First-principles data

α-aluminum oxide, C at the Al position paired with C at the Al position, charge-state-specific ground-state geometry
functional: r2SCAN meta-GGA
remark: the supercell may bias an open shell's anisotropy; not checked against measurements
dE_f/dε_∥ ((001) biaxial strain, tension positive, charge state +4, E_F = E_VBM): 346 meV/%
lowest slope of formation energy vs. tensile strain among defect orientations, uniaxial stress along [100], charge +4, Fermi level at the valence band maximum: 100 meV/%
upper limit over orientations of the formation energy vs. tensile strain slope, uniaxial stress along [100], charge +4, Fermi energy at the valence band edge: 144 meV/%

sinoite (disilicon dinitride oxide), Si vacancy paired with F at the O position, charge-state-specific ground-state geometry
functional: r2SCAN meta-GGA
remark: the supercell may bias an open shell's anisotropy; not checked against measurements
dE_f/dε_∥ ((001) biaxial strain, tension positive, charge state -1, E_F = E_VBM): -81 meV/%
first derivative of the defect formation energy with respect to tensile strain, [100] uniaxial stress, q = -1, Fermi level pinned at the top of the valence band: -69 meV/%

MgO [Fm-3m], Cr on Mg's site, in its lowest form at each charge
functional: HSE06 hybrid DFT
remark: the supercell may bias an open shell's anisotropy; not checked against measurements
lower bound over defect orientations of the formation energy change per unit tensile biaxial strain in the (001) plane, charge +2, Fermi level at VBM: -14 meV/%
(dE_f/dε_∥)_max over orientations, (001) biaxial strain, tension positive, q = +2, E_F = E_VBM: -5 meV/%
lowest slope of formation energy vs. tensile strain among defect orientations, uniaxial stress along [110], charge +2, Fermi level at the valence band maximum: -6 meV/%
upper limit over orientations of the formation energy vs. tensile strain slope, uniaxial stress along [110], charge +2, Fermi energy at the valence band edge: -3 meV/%

zircon-type ZrSiO4, Y at the Zr position, charge-state-specific ground-state geometry
functional: HSEsol
remark: the supercell may bias an open shell's anisotropy; not checked against measurements
dE_f/dε_∥ ((001) biaxial strain, tension positive, charge state +1, E_F = E_VBM): -148 meV/%
lowest slope of formation energy vs. tensile strain among defect orientations, uniaxial stress along [100], charge +1, Fermi level at the valence band maximum: -72 meV/%
upper limit over orientations of the formation energy vs. tensile strain slope, uniaxial stress along [100], charge +1, Fermi energy at the valence band edge: -68 meV/%

monoclinic IGZO [P2/m], N at the O position paired with F at the O position, no cation disorder, lowest-energy defect geometry at each charge
functional: r2SCAN meta-GGA
remark: the pair may not be bound; the supercell may bias an open shell's anisotropy; not checked against measurements
dE_f/dε_∥ ((001) biaxial strain, tension positive, charge state +3, E_F = E_VBM): 85 meV/%
first derivative of the defect formation energy with respect to tensile strain, [100] uniaxial stress, q = +3, Fermi level pinned at the top of the valence band: -1 meV/%

hexagonal lanthana, La vacancy paired with N at the O position, charge-state-specific ground-state geometry
functional: HSE06 hybrid DFT
remark: the supercell may bias an open shell's anisotropy; not checked against measurements
dE_f/dε_∥ ((001) biaxial strain, tension positive, charge state +1, E_F = E_VBM): 66 meV/%
lowest slope of formation energy vs. tensile strain among defect orientations, uniaxial stress along [100], charge +1, Fermi level at the valence band maximum: 2 meV/%
upper limit over orientations of the formation energy vs. tensile strain slope, uniaxial stress along [100], charge +1, Fermi energy at the valence band edge: 16 meV/%

monoclinic zirconium dioxide [P21/c], Cr at the Zr position, charge-state-specific ground-state geometry
functional: DD-r2SCAN
remark: the supercell may bias an open shell's anisotropy; not checked against measurements
dE_f/dε for biaxial strain in the (001) plane, tension positive, q = 0: 199 meV/%
formation energy change per unit tensile strain under [100] uniaxial stress, defect charge 0: 24 meV/%

rutile germania, Al at the Ge position, charge-state-specific ground-state geometry
functional: HSEsol
remark: the supercell may bias an open shell's anisotropy; not checked against measurements
dE_f/dε for biaxial strain in the (001) plane, tension positive, q = 0: -18 meV/%
formation energy change per unit tensile strain under [100] uniaxial stress, defect charge 0: -5 meV/%